GaIn2Sc3N6 (space group P3m1) / HISS / conduction-band effective mass 0.26 m_e
IrAgS2 (space group R3m) / MVS / conduction-band effective mass 0.30 m_e